Formula, Case, Theory, Remark, d_min(Pt–Pt) [angstrom], Longest Pt-Pt bond distance [angstrom], Surface–adsorbate Pt–C bond length [angstrom]
bare Pt(111) slab, "surface Pt atom (bonded to 9 Pt, and to C of the adsorbate; 0.1 Å above the adsorbate-free surface's top heavy atom; one of 5 alike) beside the adsorbed product of the step W(CO)5* → W(CO)4* + CO* (earlier: W(CO)6 dissociates at its bond to CO), adsorbed at an areal density of 0.94/nm²", r2SCAN+rVV10, the program warned about the relaxation's electronic state; the product may have lower forms, 2.71, 2.88, 2.08